Calculated properties

gas-phase reaction SiCl3(CH2CH2CH3) + cyclo[NHSiH2NHSiH2] → SiCl2(CH2CH2CH3)(cyclo[NSiH2NHSiH2]) + HCl, second reactant: a molecular model of a silazane ring of two Si; surface modeled: silicon nitride; transition-state theory with Eckart tunneling on r²SCAN-D4//ωB97X-D3(BJ) (remark: not checked against measurements; a structure keeps a stray imaginary mode; part of the path wasn't followed, so the barrier may be higher); decadic logarithm of the reaction rate constant in cm³ per molecule per second at 100 °C in the high-pressure limit -23.0; decadic logarithm of the reaction rate constant in cm³ per molecule per second at 200 °C in the high-pressure limit -21.6; decadic logarithm of the reaction rate constant in cm³ per molecule per second at 300 °C in the high-pressure limit -20.6; decadic logarithm of the reaction rate constant in cm³ per molecule per second at 400 °C in the high-pressure limit -19.9
gas-phase silylation reaction RhCl(PF3)2 + Si2H6 → Rh(SiH3)(PF3)2 + SiH3Cl; transition-state theory with Eckart tunneling on r²SCAN-D4//ωB97X-D3(BJ) (remark: not checked against measurements; in ωB97M-V at 300 °C it's limited by collisions, so only an upper bound; a far lower saddle may exist; overstated, as the saddle lies below the reactants); decadic logarithm of the reaction rate constant in cm³ per molecule per second at 100 °C in the high-pressure limit -9.5; decadic logarithm of the reaction rate constant in cm³ per molecule per second at 200 °C in the high-pressure limit -9.5; decadic logarithm of the reaction rate constant in cm³ per molecule per second at 300 °C in the high-pressure limit -9.4; decadic logarithm of the reaction rate constant in cm³ per molecule per second at 400 °C in the high-pressure limit -9.5
gas-phase abstraction reaction of TaCl5 with CH3 to give TaCl4 and CH3Cl; transition-state theory with Eckart tunneling on ωB97M-V//ωB97X-D3(BJ) (remark: not checked against measurements; strong spin-orbit coupling is left out); decadic logarithm of the reaction rate constant in cm³ per molecule per second at 100 °C in the high-pressure limit -18.9; decadic logarithm of the reaction rate constant in cm³ per molecule per second at 200 °C in the high-pressure limit -17.6; decadic logarithm of the reaction rate constant in cm³ per molecule per second at 300 °C in the high-pressure limit -16.6; decadic logarithm of the reaction rate constant in cm³ per molecule per second at 400 °C in the high-pressure limit -16.0
gas-phase reaction Si(CH3)3(N(CH3)2) + Si(OOH)(OSiH3)3 → Si(CH3)3(OOSi(OSiH3)3) + HN(CH3)2, second reactant: a molecular model of a hydroperoxide; surface modeled: silica; transition-state theory with Eckart tunneling on PBE0-D3(BJ)//ωB97X-D3(BJ) (remark: not checked against measurements; part of the path wasn't followed, so the barrier may be higher; overstated, as the saddle lies below the reactants); decadic logarithm of the reaction rate constant in cm³ per molecule per second at 100 °C in the high-pressure limit -19.2; decadic logarithm of the reaction rate constant in cm³ per molecule per second at 200 °C in the high-pressure limit -19.0; decadic logarithm of the reaction rate constant in cm³ per molecule per second at 300 °C in the high-pressure limit -18.8; decadic logarithm of the reaction rate constant in cm³ per molecule per second at 400 °C in the high-pressure limit -18.7
the gas-phase reaction Al(CH3)3 + Si(NH2)4 → Al(CH3)2(NH2) + Si(CH3)(NH2)3, second reactant: a molecular model of an amino group; surface modeled: silicon nitride; transition-state theory with Eckart tunneling on r²SCAN-D4//ωB97X-D3(BJ) (remark: not checked against measurements); decadic logarithm of the reaction rate constant in cm³ per molecule per second at 100 °C in the high-pressure limit -19.6; decadic logarithm of the reaction rate constant in cm³ per molecule per second at 200 °C in the high-pressure limit -18.7; decadic logarithm of the reaction rate constant in cm³ per molecule per second at 300 °C in the high-pressure limit -18.2; decadic logarithm of the reaction rate constant in cm³ per molecule per second at 400 °C in the high-pressure limit -17.7
gas-phase reaction HfCpCl3 + SiH(OSiH3)3 → Hf(Si(OSiH3)3)Cl3 + CpH, second reactant: a molecular model of a hydride; surface modeled: silica; transition-state theory with Eckart tunneling on PBE0-D3(BJ)//ωB97X-D3(BJ) (remark: not checked against measurements; another of the model's groups binds in the highest saddle, which may lie too low); decadic logarithm of the reaction rate constant in cm³ per molecule per second at 100 °C in the high-pressure limit -48.5; decadic logarithm of the reaction rate constant in cm³ per molecule per second at 200 °C in the high-pressure limit -41.8; decadic logarithm of the reaction rate constant in cm³ per molecule per second at 300 °C in the high-pressure limit -37.4; decadic logarithm of the reaction rate constant in cm³ per molecule per second at 400 °C in the high-pressure limit -34.2
protolytic elimination of HCl from SiHCl3 + N2H4 to form SiHCl2NHNH2 in the gas phase; transition-state theory with Eckart tunneling on ωB97M-V//ωB97X-D3(BJ) (remark: this method missed its lab check on rates); decadic logarithm of the reaction rate constant in cm³ per molecule per second at 100 °C in the high-pressure limit -20.0; decadic logarithm of the reaction rate constant in cm³ per molecule per second at 200 °C in the high-pressure limit -18.8; decadic logarithm of the reaction rate constant in cm³ per molecule per second at 300 °C in the high-pressure limit -18.0; decadic logarithm of the reaction rate constant in cm³ per molecule per second at 400 °C in the high-pressure limit -17.4
gas-phase reaction HfCl4 + HOSiH2OSiH2OH → Hf(OSiH2OSiH2OH)Cl3 + HCl, path: direct proton transfer from the second OH; second reactant: a molecular model of a pair of neighbouring silanols; surface modeled: silica; transition-state theory with Eckart tunneling on PBE0-D3(BJ)//ωB97X-D3(BJ) (remark: not checked against measurements; overstated, as the saddle lies below the reactants); decadic logarithm of the reaction rate constant in cm³ per molecule per second at 100 °C in the high-pressure limit -9.6; decadic logarithm of the reaction rate constant in cm³ per molecule per second at 200 °C in the high-pressure limit -10.1; decadic logarithm of the reaction rate constant in cm³ per molecule per second at 300 °C in the high-pressure limit -11.0; decadic logarithm of the reaction rate constant in cm³ per molecule per second at 400 °C in the high-pressure limit -11.7
gas-phase reaction HN(CH3)2 + cyclo[OSiH2OSiH2OSiH2] → CH3N(CH3)SiH2OSiH2OSiH2OH, second reactant: a molecular model of a siloxane ring of three Si; surface modeled: silica; transition-state theory with Eckart tunneling on CCSD(T)//ωB97X-D3(BJ) (remark: not checked against measurements); decadic logarithm of the reaction rate constant in cm³ per molecule per second at 100 °C in the high-pressure limit -26.8; decadic logarithm of the reaction rate constant in cm³ per molecule per second at 200 °C in the high-pressure limit -24.2; decadic logarithm of the reaction rate constant in cm³ per molecule per second at 300 °C in the high-pressure limit -22.4; decadic logarithm of the reaction rate constant in cm³ per molecule per second at 400 °C in the high-pressure limit -21.2
MoCl4 + NH3 → MoH(NH2)Cl4 (gas phase, oxidative addition); transition-state theory with Eckart tunneling on PW6B95-D3(BJ)//ωB97X-D3(BJ) (remark: the same calculation in ωB97M-V missed its lab check on rates; needs a change of spin, so may be far slower; may be far slower at low pressure); common logarithm of the limiting high-pressure second-order rate constant in cm³/(molecule·s) at 100 °C via the singlet pathway -37.2; common logarithm of the limiting high-pressure second-order rate constant in cm³/(molecule·s) at 200 °C via the singlet pathway -32.2; common logarithm of the limiting high-pressure second-order rate constant in cm³/(molecule·s) at 300 °C via the singlet pathway -28.9; common logarithm of the limiting high-pressure second-order rate constant in cm³/(molecule·s) at 400 °C via the singlet pathway -26.6
gas-phase reaction Ru(EtCp)(dmpd) + Si(OH)(NH2)3 → Ru(OSi(NH2)3)(EtCp) + Hdmpd, second reactant: a molecular model of a silanol on nitride; surface modeled: silicon nitride; Hdmpd: 2,4-dimethyl-1,3-pentadiene, dmpd: 2,4-dimethylpentadienyl; transition-state theory with Eckart tunneling on r²SCAN-D4//ωB97X-D3(BJ) (remark: not checked against measurements; part of the path wasn't followed, so the barrier may be higher); decadic logarithm of the reaction rate constant in cm³ per molecule per second at 100 °C in the high-pressure limit -24.5; decadic logarithm of the reaction rate constant in cm³ per molecule per second at 200 °C in the high-pressure limit -22.6; decadic logarithm of the reaction rate constant in cm³ per molecule per second at 300 °C in the high-pressure limit -21.5; decadic logarithm of the reaction rate constant in cm³ per molecule per second at 400 °C in the high-pressure limit -20.8
the gas-phase addition Ta((CH3)3CN)(N(CH3)2)3 + BH3 → TaH(BH2NC(CH3)3)(N(CH3)2)3; transition-state theory with Eckart tunneling on PBE0-D3(BJ)//ωB97X-D3(BJ) (remark: not checked against measurements; in ωB97M-V at 300 °C it's limited by collisions, so only an upper bound; part of the path wasn't followed, so the barrier may be higher; overstated, as the saddle lies below the reactants; may be far slower at low pressure; the pair may be trapped as a complex); decadic logarithm of the reaction rate constant in cm³ per molecule per second at 100 °C in the high-pressure limit -9.2; decadic logarithm of the reaction rate constant in cm³ per molecule per second at 200 °C in the high-pressure limit -9.2; decadic logarithm of the reaction rate constant in cm³ per molecule per second at 300 °C in the high-pressure limit -9.1; decadic logarithm of the reaction rate constant in cm³ per molecule per second at 400 °C in the high-pressure limit -9.1